Calculated properties

GGA-PBEsol run on BaAg2SnSe4 (I222), (001) surface, 8.6 Å film finished: ionization potential = 5.2 eV
GGA-PBEsol run on ZnHgS2 (P-4m2) finished: energy of mixing from ZnS and HgS in the F-43m structure = 18.54 meV/atom
GGA-PBEsol run on ZnSnSb2 (zinc tin antimonide) (I-42d), (110) surface plane, 6.7 Å slab finished: work function = 4.7 eV
GGA-PBEsol run on CaPbMo2O8 (I-4), point defect Cl_O (site 1 of 2), 3.12% Cl doping finished: net spin moment of the cell = 1 μB, largest spin moment on one atom = 0.357 μB
vdW-DF2 run on Na3AsS2Se2 (P21) finished: mean electron mass = 0.59 electron masses
PBE+D3(BJ) run on ZnSiS3 (R3m), free-standing 2D crystal, layer count 1 finished: mean distance to the nearest neighbour = 2.307 Å, height between the outermost atoms = 5.991 Å, lattice constant a = 3.442 Å
HSE06@PBE run on Mg3ZnO4, (100) film, about 8 Å thick, with Sn for the outermost Mg finished: ionization potential = 5.0 eV
r²SCAN run on Cs2BrI (P4/mmm), (110) surface, 12.4 Å film finished: ionization potential = 5.3 eV
rSCAN run on BaSrH3NO6 (P-6) finished: volume = 12 Å³ per atom
GGA-PBEsol run on W2FeB2 (Immm), (100) surface, 11.1 Å film (remark: doubtful) finished: density of states within about 0.2 eV of the Fermi level = 0.750 states/eV per atom
GGA-PBE run on rutile molybdenum(IV) oxide, point defect H_i[0], 24-atom simulation cell (remark: doubtful) finished: density of states within about 0.4 eV of the Fermi level = 0.948 states/eV per atom, spin polarisation near the Fermi level = 1.69 %, net spin moment of the cell = 3.967 μB, largest spin moment on one atom = 1.562 μB
LDA run on NbAs (niobium monoarsenide) (I41md), (100) surface plane, 6.9 Å slab (remark: doubtful: it includes the strain energy of another functional's geometry) finished: surface energy = 2.6 J/m²